Simulation summary

With r2SCAN, we obtain for O substituting for N near the interface of Al$_{2}$O$_{3}$ on GaN(0001) (interface 1 (Al$_{2}$O$_{3}$ on Ga-polar GaN(0001)), 0.9 Å into the GaN) (remark: one site in one model; one charge is only metastable; the same calculation in HSE06 missed its lab check) an ε(+1/0) − E$_{VBM}$, GaN of 3.08 eV and an ε(+1/-1) − E$_{VBM}$, GaN of 2.63 eV. With TASK, we obtain for C on Ga's site with added H near the interface of Si3N4 on the polar faces of GaN (interface 1 (Si$_{3}$N$_{4}$ on Ga-polar GaN(0001)), 3.7 Å into the GaN) (remark: one site in one model; a metastable level in HSE06; the passivant doesn't stay bonded at the defect; the same calculation in HSE06 missed its lab check) an ε(+2/+1) − E$_{VBM}$, GaN of 1.84 eV and an ε(+1/0) − E$_{VBM}$, GaN of 1.41 eV. Calculations on interstitial H near the interface of HfO2 on GaN(0001) (0.1 Å into the GaN from interface 2, the N face, (000-1), of GaN against HfO2, bonded to 1 N at charge +1, bonded to 3 Hf at charge -1) with HISS (remark: one site in one model; a metastable level in HSE06; includes a wider rearrangement of the stack; the H stays a proton, with its electrons on the stack's own atoms; not converged with the cell's size; the same calculation in HSE06 missed its lab check) yield an ε(0/-1) − E$_{VBM}$, GaN of 1.15 eV. With r2SCAN, we obtain for interstitial H near the interface of pseudomorphic Al0.5Ga0.5N on GaN(0001) (6.3 Å into the Al0.5Ga0.5N from interface 1, the Ga face, (0001), of GaN against Al0.5Ga0.5N, bonded to 1 Ga + 1 N at charge +1, bonded to 2 Al + 1 Ga at charge -1) (remark: one site in one model; one charge is only metastable; the H stays a proton, with its electrons on the stack's own atoms; the same calculation in HSE06 missed its lab check) an ε(+1/0) − E$_{VBM}$, GaN of 3.01 eV.